## Sr₂AuGe₃ (space group Fmmm)
r2SCAN results
volume: 25.0 Å³ per atom

## ScMg₂Pd₉ (space group P4/mmm)
r2SCAN results
permittivity at 633 nm (ε1): 5.7
permittivity at 633 nm (ε2): 21